{"formula": "aqueous cleavage of the Si-O bond of Si(OH)3-OAl(OH)3⁻ (a cluster model of a silicate of Al) by H3PO4", "case": "with 3 extra explicit water molecules and 1 M etchant, via an associative route", "xc": "ωB97M-V/C-PCM//B3LYP-D4", "remark": "this method missed its lab check; the change with temperature is unreliable; the metal has fewer neighbors than in many solids, so may react far more easily than its film; the metal may hold too few waters; forms with a further bridge, which can be much lower, were left out", "log10 of the Eyring rate per bond in s⁻¹ (80 °C, 1 mol/L of etchant)": 1.3, "log10 of the Eyring rate per bond in s⁻¹ (160 °C, 1 mol/L of etchant)": 3.0}
{"formula": "HfO2", "sg": "Pca2_1, #29", "case": "V_O–V_O pair, charge -1, spin 1/2, on the O site with 4 Hf at a mean 2.18 Å and the O site with 4 Hf at a mean 2.18 Å, about C1 symmetry, nucleus: Hf with 6 O at 2.04 to 2.23 Å, 3.84 Å from the atom with the most spin", "xc": "r²SCAN on HSE06 geometries", "remark": "this charge is never the stable one; the electron may be partly the host's own", "net spin on the atom (in its Voronoi cell) [electrons]": 0.124}
{"formula": "amorphous InGaZnO4 of low density (5.24 g/cm³)", "case": "O atom (bonded to 2 In and 2 Zn at 2.00 to 2.26 Å), defect-free, quenched sample 2", "xc": "r²SCAN", "remark": "such values missed their lab check; a learned potential made the glass", "quadrupole coupling C_Q of ¹⁷O [MHz]": -3.46, "field-gradient asymmetry η": 0.89}
{"formula": "bare Ru(0001)", "case": "reaction AlH3(NMe3) → AlH2(NMe3)* + H* (AlH3(NMe3) = trihydrido(trimethylamine)aluminium), 1.01 nm² cell, gas at 10 Pa", "xc": "transition-state theory on r²SCAN+rVV10", "remark": "this method missed its lab check on sticking probabilities", "Arrhenius activation energy of the reaction from the adsorbed state (250 °C) [eV]": 0.09, "log10 of the prefactor of the reaction from the adsorbed state in s⁻¹ (250 °C)": 13.7, "log10 of the rate constant of the reaction from the adsorbed state in s⁻¹ (250 °C)": 12.8, "log10 of the reverse rate constant in s⁻¹ (250 °C)": 12.9, "log10 of the reaction probability per collision (250 °C)": 0.0}
{"formula": "a-InGaZnO (In:Ga:Zn = 3:1:2)", "case": "O atom (of a hydroxyl; neighbours Ga at 1.91 Å (which has 4 O), Zn at 1.92 Å (4 O); H at 0.988 Å; 0.99 Å from the defect) at interstitial H (charge +1; as a hydroxyl; nearest metals Zn at 2.2 Å, Ga at 2.5 Å, Ga at 2.8 Å, Zn at 2.8 Å and In at 3.0 Å)", "xc": "LAK with a full core hole on r²SCAN geometries", "remark": "such values missed their lab check; a learned potential made the glass", "shift of the onset of the O K-edge absorption (relative to the same atom without the defect) [eV]": 1.04, "shift of the centroid of the O K-edge absorption (relative to the same atom without the defect) [eV]": 0.77}
{"formula": "adsorbate-free Si(001)-(2×1)", "case": "reaction 2 Sb (top layer) → Sb2(g) + a dimer vacancy (desorption of a group V dimer) at the two atoms of one dimer (bare Sb and bare Sb), 2.36 nm² simulation cell", "xc": "RPBE//r²SCAN+rVV10", "remark": "not checked against measurements; a spin crossing wasn't calculated; its electronic state is in doubt; no saddle was found", "activation barrier [eV]": 4.42}
{"formula": "Ge(111) surface with every top-layer Ge atom singly H-terminated", "case": "reaction Ge-H* + SiMe3(NMe2) → Ge-SiMe3* + HNMe2 (ligand exchange on a hydrogen-ended surface), 1.25 nm² simulation cell", "xc": "ωB97M-V//r²SCAN+rVV10", "remark": "not checked against measurements", "adsorption energy before reaction (negative if bound) [eV]": -0.47, "reaction energy (from the separated reactants to the separated products) [eV]": -0.05, "reaction energy (from the separated reactants to the adsorbed products, before desorption) [eV]": -0.42, "desorption energy of the gaseous product [eV]": 0.37}
{"formula": "Mo segregated at the Σ9 (221)[1-10] symmetric tilt grain boundary in fcc Cu", "case": "Γ = 1/0.77 atoms/nm²", "xc": "RPBE", "remark": "only its sign in r2SCAN was checked against measurements", "Rice-Wang change in the work of separation per solute atom (negative if embrittling) (solute left where the cleavage finds it) [eV]": 0.58}
{"formula": "wurtzite AlN with B on 16.7% of the cation sites", "case": "(0001) film at +3% biaxial strain, one quasi-random Al40B8N48 cell, single domain", "xc": "GGA-PBEsol", "remark": "the same calculation in r2SCAN+rVV10 missed its lab check", "piezoelectric constant d33,f of a clamped film (along its normal) [pm/V]": 8.01}
{"formula": "pristine W(110)", "case": "surface W atom (bonded to 10 W, and to O and C of the adsorbate; 0.1 Å above the adsorbate-free surface's top heavy atom) beside intact adsorbed CO, surface concentration Γ = 0.88 nm⁻²", "xc": "PBEsol ΔSCF on r²SCAN+rVV10 geometries", "remark": "its lab check passed, but had no case like this", "core-level W 4f7/2 binding energy (from the Fermi level, calibrated to one measured line) [eV]": 31.41, "core-level W 4f7/2 binding-energy shift (relative to the substrate's own line) [eV]": 0.02}
{"formula": "F on O's site in amorphous In-Ga-Zn oxide (In:Ga:Zn = 5:1:6)", "case": "charge +1, as a fluoride ion, with F bonded to Zn at 1.98 Å, Zn at 2.19 Å, In at 2.30 Å", "xc": "r²SCAN", "remark": "a learned potential made the glass", "highest harmonic wavenumber of the defect's atoms, with the host held [cm-1]": 405, "Bader charge of that F [e]": -0.81}
{"formula": "4H-SiC", "sg": "P63mc", "case": "Mg on Si's site, 4H polytype, quasi-cubic (k) Si site, charge -2, no free-carrier scattering, 1e20 defects/cm³, averaged over directions", "xc": "PBEsol (partly with r²SCAN force constants) + T-matrix and Boltzmann transport", "remark": "the same calculation in r2SCAN missed its lab check on dopants that give free carriers", "lattice thermal conductivity at 300 K (with only the defect's mass change) [W/(m K)]": 419}
{"formula": "hexagonal La2O3", "sg": "P-3m1", "case": "vacancy of La next to a vacancy of O, charge -2, spin 1/2, on the O site with 4 La at a mean 2.39 Å, about Cs symmetry, nucleus: La with 7 O at 2.36 to 2.75 Å, 5.51 Å from the atom with the most spin", "xc": "HSE", "remark": "the isotropic part lacks core polarization", "isotropic ¹³⁹La hyperfine coupling a [MHz]": 11.1, "axial ¹³⁹La hyperfine coupling b (A∥ = a + 2b) [MHz]": 0.39}
{"formula": "dissociation of adsorbed SiH into adsorbed H and Si on Ir(211)", "xc": "rev-vdW-DF2", "remark": "this method missed its lab check", "activation barrier from the adsorbed reactant [eV]": 0.26}
{"formula": "interface formed by two C54-structured TiSi2 (001) surfaces separated by a layer of fluorine (6.8 atoms/nm²)", "case": "stack reads bottom to top, no relative rotation of close-packed rows, lattice constants a < b < c", "xc": "LAK + Landauer transport", "remark": "the same calculation in r2SCAN missed its lab check on sharp joins of pure metals; an idealized interface; a lower structure may exist", "specific resistance [fΩ m²]": 2.60, "mean electron reflection probability [%]": 58.5, "Landauer conductance per area [×10¹⁵ S/m²]": 0.2253}
{"formula": "diamond-structure Ge (Fd-3m) in which C replaces 0.463% of the atoms (N_C = 2.0×10²⁰ cm⁻³)", "case": "periodically doped with neutral impurities, r2SCAN cell parameters from before doping, excluding SOC, CB edge read at the L point", "xc": "LAK on r²SCAN geometries", "remark": "not checked against measurements", "dopant scattering potential for electrons (rms matrix element times cell volume, between states 1.11 Å⁻¹ apart and 0.03 eV from the band edge) [eV Å³]": 150}
{"formula": "complexation equilibrium [Cu(H2O)6]²⁺ + C2H3O2⁻ ⇌ [Cu(C2H3O2)(H2O)5]⁺ + H2O in water", "case": "ligand, in any protonation state: acetate", "xc": "r²SCAN-D4/SMD//B3LYP-D4 with no outer waters", "remark": "the same calculation in ωB97M-V/SMD missed its lab check; the method's mean absolute error on like measurements is 8.8 log units", "log10 of the binding constant at 25 °C": 12.2}
{"formula": "Ge_In with added H near the a-HfO2/a-In3GaZn2O8 interface", "case": "3.3 Å deep in a-In3GaZn2O8, measured from interface 1", "xc": "HSE", "remark": "one site in one model; its depth differs with its charge; not checked against measurements", "passivation reaction energy (negative if exothermic) exchanging atoms with H2 molecules (Fermi level at mid-gap of amorphous In3GaZn2O8) [eV]": -1.38}
{"formula": "formation of SiF(OH)(CH3)(SiH3) and SiH4 from Si(OH)(CH3)(SiH3)2 and HF in aqueous solution", "case": "1 M undissociated species in pure water, implicit solvent only", "xc": "ωB97M-V/SMD//B3LYP-D4", "remark": "checked against only a few measurements; the continuum hydrates HF too weakly", "Gibbs energy of reaction at 25 °C [kJ/mol]": -154.8, "electronic energy of reaction [kJ/mol]": -148.1}
{"formula": "Pt", "sg": "Fm-3m, #225", "case": "Si_Pt center", "xc": "RPBE", "remark": "the same calculation in PBEsol missed its lab check", "relaxation volume [Å³]": -3.0, "slope of the formation energy with tensile biaxial strain in the (111) plane [meV/%]": 32, "slope of the formation energy with tensile strain under uniaxial stress along [100] [meV/%]": 7}
{"formula": "Pt5Ba", "sg": "P6/mmm, #191", "case": "DFT-r2SCAN optimised crystal structure", "xc": "HSE06 + Boltzmann transport with a constant relaxation time", "remark": "the same calculation in r2SCAN missed its lab check on Hall coefficients for a constant mean free path; the mean Hall coefficient's sign depends on the scattering that is assumed; may not be converged", "ordinary weak-field Hall coefficient at 295 K (negative if electron-like) (field along a) [×10⁻¹⁰ m³/C]": 1.12, "ordinary weak-field Hall coefficient at 295 K (negative if electron-like) (field along c) [×10⁻¹⁰ m³/C]": 3.21, "ordinary weak-field Hall coefficient at 295 K (negative if electron-like) (averaged over directions) [×10⁻¹⁰ m³/C]": 1.82}
{"formula": "gas-phase electron-impact dissociative ionization WF(OH) + e⁻ → OH⁺ + WF + 2e⁻", "xc": "PBE0-D3(BJ)//ωB97X-D3(BJ)", "remark": "not checked against measurements; a ground state's spin is unsure", "thermochemical threshold energy at 0 K [eV]": 18.01}
{"formula": "gas-phase reaction Ru(chd)(CO)2 + SiF(OH)(OSiH3)2 → RuH(OSiF(OSiH3)2)(chd)(CO)2", "case": "second reactant: a molecular model of a silanol beside a fluoride; surface modeled: silica; chd: 1,3-cyclohexadiene", "xc": "PW6B95-D3(BJ)//ωB97X-D3(BJ)", "remark": "not checked against measurements; the path may end in a higher isomer of the product", "reaction enthalpy at 298 K [kJ/mol]": -36.6}
{"formula": "orthorhombic HfO2(100) film on an amorphous Al2O3 substrate", "case": "model's 5 O atoms bonded to two Al and two Hf in the amorphous Al2O3 in a stack", "xc": "PBEsol on HSE06 geometries", "remark": "atoms' shifts narrowly missed their lab check; one small model of the interface; the band offset between the layers probably has the wrong sign", "mean initial-state O 1s binding-energy shift (relative to the mean line inside the orthorhombic HfO2) [eV]": -0.06, "lowest initial-state O 1s binding-energy shift (relative to the mean line inside the orthorhombic HfO2) [eV]": -0.27, "highest initial-state O 1s binding-energy shift (relative to the mean line inside the orthorhombic HfO2) [eV]": 0.36}
{"formula": "a-Si3N4 with 4.3 F/nm² and 4.3 NH/nm²", "case": "reaction N-H* + Hf(NMe2)4 → N-Hf(NMe2)3* + HNMe2 (Hf(NMe2)4 = tetrakis(dimethylamido)hafnium), 1.16 nm² slab cell, gas phase at 10 Pa", "xc": "transition-state theory on HSE06-D3(BJ)//r²SCAN+rVV10", "remark": "not checked against measurements; its edge-sharing tetrahedra may be unusually reactive; one patch of a glass that a learned potential made; the slab has a lower form; with estimated vibrations", "Arrhenius activation energy of desorption of the gaseous product (250 °C) [eV]": 0.77, "log10 of the rate constant of desorption of the gaseous product in s⁻¹ (250 °C)": 10.1}
{"formula": "diamond cubic Si", "sg": "Fd-3m, #227", "case": "substitutional vanadium, charge -1, spin 1, about Td symmetry, nucleus: V with 4 Si at 2.44 to 2.45 Å, part of the defect and with the most spin", "xc": "HSE", "remark": "transition-metal guests' couplings missed their lab check; the orbital term is left out, and may be large", "principal ⁵¹V hyperfine value (smallest in size) [MHz]": -29.7, "principal ⁵¹V hyperfine value (middle in size) [MHz]": -29.7, "principal ⁵¹V hyperfine value (largest in size) [MHz]": -29.7, "core-polarization part of the isotropic ⁵¹V hyperfine coupling [MHz]": -270}
{"formula": "BaCu8As4", "sg": "I4/m", "case": "r2SCAN structure", "xc": "r²SCAN + spin-orbit coupling + Boltzmann transport with a constant mean free path", "remark": "the same calculation in r2SCAN missed its lab check; so anisotropic that a polycrystal's value can lie far from the mean", "ordinary weak-field Hall coefficient at 295 K (negative if electron-like) (field along a) [×10⁻¹⁰ m³/C]": 4.30, "ordinary weak-field Hall coefficient at 295 K (negative if electron-like) (field along c) [×10⁻¹⁰ m³/C]": 3.94, "ordinary weak-field Hall coefficient at 295 K (negative if electron-like) (averaged over directions) [×10⁻¹⁰ m³/C]": 4.18}
{"formula": "the gas-phase reaction SnH3Me → SnH2Me + H", "xc": "PBE0-D3(BJ)", "Sn-H distance to the leaving ligand in the reactant [Å]": 1.711, "total Wiberg-Mayer bond order to the leaving ligand": 0.95, "relaxed force constant of the bond that breaks [N/m]": 217, "Bader charge on the leaving ligand in the reactant [e]": -0.36, "electronic dissociation energy to unrelaxed fragments [kJ/mol]": 323}
{"formula": "a free-standing (111) film of 6 cation layers cut from polar orthorhombic (Pca21) Hf0.5Zr0.5O2", "case": "polar axis c, Hf and Zr in alternate planes, 1×2 cell, with 2 × (OH⁻ added on the positive face and H⁺ added on the negative face) per 91 Å² cell", "xc": "r²SCAN+rVV10", "remark": "not checked against measurements", "mean bond length of O bound to 2 cations (at the polarization's negative face) [Å]": 2.00, "mean Bader charge of O bound to 2 cations (at the polarization's negative face) [e]": -1.27, "mean bond length of O bound to 3 cations (at the polarization's negative face) [Å]": 2.15, "mean Bader charge of O bound to 3 cations (at the polarization's negative face) [e]": -1.34, "mean bond length of O bound to 4 cations (at the polarization's negative face) [Å]": 2.18, "mean Bader charge of O bound to 4 cations (at the polarization's negative face) [e]": -1.33}
{"formula": "a-InGaZnO (In:Ga:Zn = 2:1:1)", "case": "O atom (bonded to 1 In, 1 Ga and 1 Zn; 1.89 Å from the defect) at interstitial H (charge +1; as a hydroxyl; nearest metals Ga at 2.4 Å, In at 2.7 Å, In at 2.8 Å, Ga at 2.9 Å and Zn at 3.0 Å)", "xc": "r²SCAN", "remark": "not checked against measurements; a learned potential made the glass; without the cell's charged background, about 0.2 eV higher per unit of positive charge; with the core hole its sign may differ", "initial-state O 1s binding-energy shift (relative to its element's mean in the defect-free film) [eV]": 0.02, "initial-state O 1s binding-energy shift (relative to the same atom without the defect) [eV]": 0.30}
{"formula": "alpha-quartz SiO2", "sg": "P3_221, #154", "case": "As_Si–F_i pair, charge -1, spin 1/2, about C1 symmetry, nucleus: F with 1 As at 1.84 Å, part of the defect, 1.84 Å from the atom with the most spin", "xc": "PBEsol on HSE06 geometries", "remark": "this charge is never the stable one; in a test radical the isotropic part was over 25% off the all-electron value", "isotropic ¹⁹F hyperfine coupling a [MHz]": 252, "axial ¹⁹F hyperfine coupling b (A∥ = a + 2b) [MHz]": 160}
{"formula": "alpha-phase Al2O3 with a clean exposed (0001) plane", "case": "ordered monolayer of C6H6O (R-OH → RO* + H*, R = phenyl, H* on a surface anion)", "xc": "rev-vdW-DF2", "remark": "this kind of calculation missed its lab check", "packing density with the lowest energy per molecule (out of 2.56, 3.41 and 5.11) [molecules/nm²]": 2.56}